At the r2SCAN+U level, Mo9O26 in P2/c shows a mean Mo Bader volume of 9.2 Å³ and a mean O Bader volume of 15.1 Å³.